Simulation summary

Task: estimate the RPBE result for cubic iridium (Ir) [Fm-3m] (constant hydrostatic P = −2 GPa, (111)[11-2] shear, other σ_ij relaxed, stress and strain referenced to the state under P alone) (remark: past the first instability in r2SCAN).
Answer: true shear stress (at 12.2% shear strain) 16.8 GPa, true shear stress (at 14% shear strain) 17.4 GPa, true shear stress (at 15% shear strain) 17.4 GPa and true shear stress (at 17.5% shear strain) 16.9 GPa

Q: What does r²SCAN give for V_Rh-mediated Mo_Rh diffusion in cubic metallic rhodium (Rh) [Fm-3m] (path: the lowest for long-range travel) (remark: the same calculation in PBEsol missed its lab check)?
A: The migration volume (positive if pressure raises the barrier) is 2.2 Å³, the slope of the migration barrier with tensile biaxial strain in the (111) plane (minimum over orientations) is -61 meV/%, the slope of the migration barrier with tensile biaxial strain in the (111) plane (maximum over orientations) is -52 meV/%, the slope of the migration barrier with tensile strain under uniaxial stress along [100] (minimum over orientations) is -104 meV/% and the slope of the migration barrier with tensile strain under uniaxial stress along [100] (maximum over orientations) is 30 meV/%.

Task: estimate the HSE06 on r2SCAN geometries result for an O atom (of a hydroxyl; neighbours Ga at 1.95 Å (which has 4 O), In at 2.29 Å (6 O); H at 0.974 Å; 0.97 Å from the defect) at interstitial H (charge -1; as a hydroxyl; nearest metals Ga at 2.4 Å, In at 2.5 Å, Zn at 2.6 Å, In at 2.7 Å and Zn at 2.7 Å) in amorphous InGaZnO4 quenched at 270 K/ps (remark: such values missed their lab check; a learned potential made the glass; it may ionize in a larger cell; metals trap two of the electrons, and in HSE06 such forms are almost never as stable as charge +1; includes a lasting rearrangement of the glass).
Answer: quadrupole coupling C_Q of ¹⁷O -5.84 MHz and field-gradient asymmetry η 0.61

Task: estimate the HSE06-D3//r2SCAN+rVV10 result for AlMe2Cl adsorbed on fluorinated bixbyite Y2O3(111), with 3.1 bridging F per nm² (coverage 0.52 per nm², intact) (remark: not checked against measurements; counts from the monomer, though the vapour can be largely dimers).
Answer: adsorption energy (negative if bound) -3.20 eV

Task: estimate the r2SCAN+rVV10 result for tetragonal (P42/nmc) ZrO2 with Ca on 3.12% of the cation sites and compensating vacancies on 1.56% of the O sites (clamped to the polar phase's (001) plane at -2% biaxial strain, in its own lowest orientation, one quasi-random Zr31CaO63 cell).
Answer: mean Born effective charge of Ca 2.55 e, mean Born effective charge of Zr 5.44 e and mean Born effective charge of O -2.72 e

Task: estimate the r2SCAN-D4//ωB97X-D3(BJ) result for the gas-phase dissociative ionization e⁻ + Cu(acac)(N2) → Cu(N2) + acac⁺ (rearranged) + 2 e⁻ (acac: acetylacetonato) (remark: not checked against measurements; a ligand is only loosely held, with no true bond).
Answer: thermochemical threshold energy at 0 K 13.03 eV

Task: estimate the HSE06 result for O interstitial in 3:1:1 (In:Ga:Zn) amorphous In-Ga-Zn oxide (at a site where it rests at charge 0 as a peroxide ion, with O bonded to Ga at 1.95 Å, Zn at 2.14 Å, In at 2.30 Å, and O bonded to Zn at 2.09 Å, In at 2.26 Å, In at 2.43 Å, Fermi level at the conduction band minimum, against ½O2) (remark: a learned potential made the glass; not checked against measurements, and a related check on crystals missed; one site in one model; includes a lasting rearrangement of the glass).
Answer: formation energy (charge -2) -0.57 eV

Task: estimate the r2SCAN+rVV10 result for wurtzite AlN with Mg on 25% of the cation sites and Hf on 25% of the cation sites, with the dopants confined to every second basal plane (stress-free, Al24Mg12Hf12N48 cell).
Answer: effective coordination number of N 3.8 and mean bond length of N 1.976 Å

Q: What does HSE06 give for an N vacancy near the interface of SiO2 on Si3N4 (5.8 Å into the amorphous Si3N4 from interface 1, at a site bonded to 3 Si, Fermi level at the VBM of amorphous Si3N4, against N2 molecules) (remark: one site in one model; includes a wider rearrangement of the stack; not converged with the cell's size; not checked against measurements)?
A: The formation energy (charge +3) is 0.22 eV.

Q: What does one-shot HSE06 on r2SCAN+rVV10 orbitals and geometries give for a freestanding (001)-oriented HfO2 thin film 4 cation layers thick, cut from the ferroelectric orthorhombic Pca2_1 phase ([001] polar axis, adsorbate-free, equilibrium in-plane lattice, areas and face polarity taken before relaxation) (remark: not checked against measurements; the film left that phase as it relaxed, and what it became depends on the search; the k-mesh can miss a band edge)?
A: The ionisation energy (polarization's positive face) is 9.23 eV, the ionisation energy (polarization's negative face) is 9.23 eV, the electron affinity (polarization's positive face) is 2.98 eV, the electron affinity (polarization's negative face) is 2.97 eV and the calculated band gap (counting any surface states) is 6.25 eV.

Q: What does ωB97X-D3(BJ) give for an intermediate complex in the gas-phase conversion of IrCl(CO)3 and Si2H6 into Ir(SiH3)(CO)3 and SiH3Cl (singlet, whose only reacting bonds are the old Ir-Cl and the new Ir-Si, off the path)?
A: The Si-Cl distance (bond that the reaction forms) is 3.26 Å and the Si-Cl Mayer bond order (bond that the reaction forms) is 0.06.

Task: estimate the r2SCAN-D4//PBE0-D3(BJ) result for the gas-phase reaction SeH(NEt2) → Se + HNEt2 (remark: not checked against measurements).
Answer: reaction enthalpy at 298 K 129.0 kJ/mol

Q: What does DD-PBE0 on HSE06 geometries give for a substitutional silicon impurity at the nitrogen site (Si_N) in w-aluminium nitride (charge +2, spin 3/2, about C3v symmetry, nucleus: Al with 4 N at 1.85 to 1.94 Å and 1 Al at 2.61 Å, 4.6 Å from the atom with the most spin, mean of 3 alike) (remark: the isotropic part lacks core polarization)?
A: The isotropic ²⁷Al hyperfine coupling a is 3.81 MHz and the axial ²⁷Al hyperfine coupling b (A∥ = a + 2b) is 0.79 MHz.

Q: What does a collision-limit estimate on ωB97M-V//PBE0-D3(BJ) with Lindemann falloff give for the gas-phase reaction MoOI2 → MoI2 + O (remark: not checked against measurements)?
A: The log10 of an upper bound on the rate constant in s⁻¹ (300 °C, in 100 Pa of N2) is -42.3.

Q: What does HSE06 give for the P21/c monoclinic phase of ZrO2 with Tm dopants at 12.5% of cation sites and charge-neutralizing O vacancies at 3.12% of sites (zero external stress, random alloy modelled by one Zr28Tm4O62 SQS) (remark: not checked against measurements)?
A: The shortest edge of the pseudocubic cell is 5.207 Å, the middle edge of the pseudocubic cell is 5.207 Å and the longest edge of the pseudocubic cell is 5.359 Å.

Q: What does r2SCAN+rVV10 give for one lead atom on an unsupported 1H-WS2 monolayer with two neighbouring columns of sulfur removed (as adsorbed)?
A: The Bader charge of Pb is 0.58 e, the Hirshfeld moment of Pb is 0.00 μB, the net spin moment is 0 μB and the shortest Pb-W distance is 2.98 Å.

Task: estimate the HSE06 result for an interstitial cobalt atom (Co_i) in sapphire (aluminium oxide) (lowest-energy structure taken separately for each charge) (remark: the supercell may bias an open shell's anisotropy; not checked against measurements).
Answer: slope of the formation energy with tensile biaxial strain in the (001) plane (charge +1, Fermi level at the valence band top) -90 meV/% and slope of the formation energy with tensile strain under uniaxial stress along [100] (charge +1, Fermi level at the valence band top) -31 meV/%

Task: estimate the HSE06 on r2SCAN geometries result for an O atom (bonded to 1 In and 2 Ga; 2.86 Å from the defect) at interstitial H (charge -1; as H on metal; nearest metals In at 1.9 Å, In at 1.9 Å, Ga at 2.8 Å, Ga at 2.9 Å and In at 3.2 Å) in amorphous oxide with a metal composition of In:Ga:Zn = 4:2:3 (remark: such values missed their lab check; a learned potential made the glass; usually not the lowest form at this charge).
Answer: quadrupole coupling C_Q of ¹⁷O 5.59 MHz

Task: estimate the ωB97X-D3(BJ) result for gaseous CH3Cl⁺ (doublet, cation of: chloromethane).
Answer: Hirshfeld charge on the C atom 0.04 e, least positive Hirshfeld charge on one H atom 0.13 e, most positive Hirshfeld charge on one H atom 0.15 e, Hirshfeld charge on the Cl atom 0.56 e, Hirshfeld spin population on the C atom 0.10 and lowest Hirshfeld spin population on one H atom 0.01

Q: What does scalar-relativistic r2SCAN give for an isolated pair of neutral He and Zr atoms (lowest electronic state found, the interaction energy over the bare nuclei's repulsion) (remark: not checked against measurements; r2SCAN's free Zr atom has a configuration that isn't the lowest in CCSD(T))?
A: The screening function (1.2 Å apart) is 0.00954, the screening function (1.3 Å apart) is 0.00663, the screening function (1.4 Å apart) is 0.00450, the screening function (1.5 Å apart) is 0.00300, the screening function (1.6 Å apart) is 0.00196 and the screening function (1.8 Å apart) is 0.000813.

Q: What does r2SCAN+rVV10 give for tetrakis(dimethylamido)hafnium adsorbed on a full inhibitor layer of methanesulfonic acid (bound by MeSO3H → CH3SO3* + ½ H2; 5.7 per nm²), less one molecule per cell, on bare Ru(0001) slab (supercell area of 1.57 nm²) (remark: the inhibitors move aside, over an unknown barrier)?
A: The shortest distance from the molecule's Hf to an inhibitor's O is 2.31 Å, the height of the precursor's Hf above the undisturbed layer's top heavy atom is 2.0 Å and the net Bader charge of the adsorbed molecule is 0.02 e.

Task: estimate the r²SCAN result for interstitial H in Ta2AlC [P63/mmc] (another low site, H next to 3 Ta and 3 Al and 1 C, 2.09 Å from the nearest ideal Ta site) (remark: rough, from a coarse k-mesh).
Answer: relaxation volume -0.2 Å³

Q: What does HSE06 + transition-state theory with r2SCAN prefactors give for H_O in a-InZnO (In:Zn = 1:2) (mean across sites) (remark: a learned potential made the glass; not checked against measurements; in r2SCAN it would probably ionise first at some sites)?
A: The log10 of the lowest-barrier hop's rate per second (charge +1, H moves among the metals, at 100 °C) is -8.5, the log10 of the lowest-barrier hop's rate per second (charge +1, H moves among the metals, at 250 °C) is -2.2 and the log10 of the lowest-barrier hop's rate per second (charge +1, H moves among the metals, at 400 °C) is 1.3.

Q: What does ωB97M-V/SMD//B3LYP-D4 give for breaking of the Mo–O bond in the MoO3 model compound MoO2(OH)-OMoO2OH by ethanoic acid under aqueous conditions (3 extra explicit H2O, [etchant] = 1 M, incoming ligand coordinates to the metal first) (remark: this method missed its lab check; rough, as its top isn't a saddle; B3LYP-D4 and ωB97M-V disagree, so the saddle may be misplaced; the metal has fewer neighbors than in many solids, so may react far more easily than its film; the metal may hold too few waters; ωB97M-V's barriers on metals are below measured ones; forms with a further bridge, which can be much lower, were left out)?
A: The gas-phase electronic part of the Gibbs energy barrier at 25 °C is 62.9 kJ/mol, the continuum solvation part of the Gibbs energy barrier at 25 °C is 12.5 kJ/mol, the zero-point part of the Gibbs energy barrier at 25 °C is -5.6 kJ/mol, the thermal enthalpy part of the Gibbs energy barrier at 25 °C is -1.5 kJ/mol and the entropic (-TΔS) part of the Gibbs energy barrier at 25 °C is -1.0 kJ/mol.

Q: What does LAK ΔSCF on r2SCAN geometries give for an O atom (of a hydroxyl; neighbours In at 2.15 Å (which has 6 O), In at 2.17 Å (6 O), Zn at 2.25 Å (5 O); H at 0.970 Å; 0.97 Å from the defect) at interstitial H (charge -1; as a hydroxyl; nearest metals In at 2.6 Å, In at 2.6 Å, Ga at 2.7 Å, Zn at 2.8 Å and In at 3.1 Å) in amorphous oxide with a metal composition of In:Ga:Zn = 3:1:2 (remark: a learned potential made the glass; it may ionize in a larger cell; metals trap two of the electrons, and in HSE06 such forms are almost never as stable as charge +1; without the cell's charged background, about 0.2 eV higher per unit of positive charge)?
A: The core-level O 1s binding-energy shift (relative to its element's mean in the defect-free film) is 1.64 eV.

Task: estimate the TASK on r2SCAN+rVV10 geometries result for a short-circuited Pt(111)/wurtzite Al0.67Sc0.33N(0001)/Pt(111) capacitor (t_FE = 16 cation layers, ordered alloy (minority-cation zigzag chains), Pt (fcc) strained to the FE, abrupt interfaces, single domain) (remark: the same calculation in r2SCAN+rVV10 missed its lab check; includes any change in the interface's bonding).
Answer: change in the electron barrier on polarization switching (pointing away from the electrode minus toward it) -0.34 eV

Task: estimate the r2SCAN + T-matrix and Boltzmann transport result for an interstitial boron atom (B_i) in wurtzite gallium mononitride (+3 charge state, 1 × 10²⁰ defects per cm³, excluding scattering by free carriers, isotropic average) (remark: this method missed its lab check on dopants that give free carriers; the defect's scattering is probably a little low).
Answer: lattice thermal conductivity at 300 K (with only the defect's force-constant change, as if it had no mass) 69.0 W/(m K)

Task: estimate the HSE06 ΔSCF on r2SCAN+rVV10 geometries result for a C atom (in a molecule with no bond to the surface; bonded to O and Ru; one of 2 alike) of intact adsorbed RuCpEt(CO)2 on SiO2 (amorphous, 4.1 surface OH per nm²) (θ = 0.69 nm⁻²) (remark: its lab check passed, but had no case like this; one small patch, and a learned potential made the glass; the surface is metastable, as it has a lower form).
Answer: core-level C 1s binding energy (from the vacuum level of the adsorbate-free surface, calibrated to one measured line) 292.61 eV

Task: estimate the r2SCAN+rVV10 result for wurtzite AlN co-doped with Mg (16.7% of cation sites) and Zr (16.7% of cation sites) ((0001) growth plane, -3% biaxial strain, one quasi-random Al32Mg8Zr8N48 simulation cell, free of domain walls).
Answer: clamped-ion piezoelectric constant e33 -0.66 C/m², internal-strain part of the piezoelectric constant e33 2.23 C/m² and clamped-ion elastic constant C33 439 GPa

Q: What does r2SCAN+rVV10 on rescaled rev-vdW-DF2 geometries give for Ag in place of one Si atom 2.5 Å below the Si-terminated tetragonal MoSi2(112) surface (remark: the same calculation in rev-vdW-DF2 missed its lab check on pure metals)?
A: The substitution energy (Ag taken from solid Ag, Si returned to solid Si) is 3.05 eV and the segregation energy (from the like site 4.4 Å deep, negative if this site is favored) is -0.16 eV.

Task: estimate the scalar-relativistic r2SCAN result for an isolated pair of neutral Kr and Pd atoms (lowest electronic state found).
Answer: highest occupied orbital energy (1.3 Å apart) -6.27 eV, highest occupied orbital energy (1.4 Å apart) -6.11 eV, highest occupied orbital energy (1.5 Å apart) -5.99 eV, highest occupied orbital energy (1.6 Å apart) -5.88 eV, highest occupied orbital energy (1.8 Å apart) -5.43 eV and highest occupied orbital energy (2 Å apart) -4.92 eV

Task: estimate the rev-vdW-DF2 result for the decomposition of surface-bound SiH4 to surface-bound SiH3 and H on Mo(110) with 2.9 coadsorbed (CH3)3CN per nm² (A = 1.75 nm²) (remark: this method missed its lab check on clean surfaces' barriers; the clean surface's cell may differ in width; the clean surface's value is doubtful).
Answer: energy of the transition state less that on the clean surface, both relative to the gas 0.33 eV